Computed values

PBE+D3 predicts that defect chalcopyrite CdGa2Se4 (I-4) (+1.5% biaxial strain in the (110) plane) has a hole effective mass (harmonic mean over directions) of 0.328 mₑ. LDA gives MgCdZn2O4 (P3m1) (-0.5% biaxial strain in the (0001) plane) a hole effective mass (harmonic mean over directions) of 0.373 mₑ. PW91 gives tetragonal zirconium oxysulfide (under uniaxial strain of +3% in the [110] direction, other dimensions fixed) a hole effective mass (harmonic mean over directions) of 0.473 mₑ. PBEsol predicts that orthorhombic InAlPAs (Pmm2) has a hole effective mass (harmonic mean over directions) of 0.180 mₑ. LDA gives elpasolite cesium lithium yttrium chloride (Fm-3m) (remark: doubtful) a hole effective mass (harmonic mean over directions) of 1.463 mₑ. PBE predicts that trigonal ordered PbS0.5Se0.5 (P3m1) has a hole effective mass (harmonic mean over directions) of 0.269 mₑ, an elastic stiffness coefficient c11 of 48.09 GPa, an elastic stiffness coefficient c12 of 50.22 GPa, an elastic stiffness coefficient c13 of 10.74 GPa and an elastic stiffness coefficient c33 of 52.41 GPa. rev-vdW-DF2 gives rhombohedral Ga4Cl7 (R-3m) (6 GPa) a hole effective mass (harmonic mean over directions) of 1.784 mₑ. r2SCAN predicts that CdZnS2 (P-4m2) has a hole effective mass (harmonic mean over directions) of 0.381 mₑ. PBE predicts that W3MoO12 (Pmm2) (-0.8% biaxial strain in the (001) plane) (remark: doubtful) has a hole effective mass (harmonic mean over directions) of 1.657 mₑ. Experimentally, unstrained TiO2 (anatase, I41/amd) has a hole mass of 0.8 m_e. vdW-DF-cx gives titania-II (+2% uniaxial deformation along [010]) a hole effective mass (harmonic mean over directions) of 1.120 mₑ. r2SCAN predicts that cubic cesium lead trichloride (Pm-3m) has a hole effective mass (harmonic mean over directions) of 0.213 mₑ. r2SCAN predicts that orthorhombic CaSrTi2O6 (Amm2) ((001) biaxial strain, ε = -2%) has a hole effective mass (harmonic mean over directions) of 1.260 mₑ and a mean biaxial stress (tension positive) of -7.990 GPa. LDA gives Cd6Se5Te (R3) a hole effective mass (harmonic mean over directions) of 0.137 mₑ. r2SCAN gives rhombohedral H2ZrTeO6 (R-3) (8 GPa) (remark: doubtful) a hole effective mass (harmonic mean over directions) of 1.095 mₑ. PBE predicts that In5S5Cl (P21/m) (remark: doubtful: the k-points may have missed a band edge, or a crossing of bands) has a hole effective mass (harmonic mean over directions) of 0.895 mₑ. vdW-DF-C09 predicts that orthorhombic SnBr2 (stannous bromide) (Pnma) ((001) biaxial strain, ε = -1.2%) (remark: doubtful) has a hole effective mass (harmonic mean over directions) of 0.579 mₑ. LDA gives tetragonal Ga2AlSbAs2 (I-4m2) a hole effective mass (harmonic mean over directions) of 0.079 mₑ. PBE+D3 gives rhombohedral ordered CdS0.8Se0.2 (R3m) (+1.6% (10-10) biaxial strain, out-of-plane dimension fixed) a hole effective mass (harmonic mean over directions) of 0.317 mₑ. LDA gives Sn2GeSiO8 (Pmmm) a hole effective mass (harmonic mean over directions) of 1.594 mₑ. PBEsol predicts that orthorhombic NaSbO3 (sodium antimonate) (Cmcm) has a hole effective mass (harmonic mean over directions) of 1.493 mₑ and a relative total energy (Pnma phase taken as zero) of 12.19 meV atom⁻¹. PBE predicts that Mg3ZnGe2Si2N8 (P1) has a hole effective mass (harmonic mean over directions) of 1.579 mₑ. PBE gives monoclinic HfSnTe2Se2 (C2) (+1.5% uniaxial deformation along [100]) (remark: doubtful) a hole effective mass (harmonic mean over directions) of 0.935 mₑ. PBEsol gives Mg3Zn3Ga4N8 (C2) a hole effective mass (harmonic mean over directions) of 0.403 mₑ. PBE gives an isolated sheet of GeS (germanium monosulfide) (biaxially strained in plane by +2.4%) a hole effective mass (harmonic mean over directions) of 0.815 mₑ, a strain energy of 6.033 meV atom⁻¹ and a mean in-plane 2D stress (positive = tensile) of 0.921 N/m.